Calculated properties

crystal & space group & case & theory & energy of formation [eV] \\
\hline
ordered In₀.₈Ga₀.₂P₀.₆As₀.₄ & Cm & neutral Ga-on-In antisite defect (site 1 of 4), relative to the pure elements, supercell of 30 atoms & MACE-MPA-0 (machine-learned potential) & -0.2 \\
PbAg & Pm3̄m & neutral Ag monovacancy, silver-rich, 32 atoms/cell & PET-MAD-S 1.6 (machine-learned potential) & -0.4 \\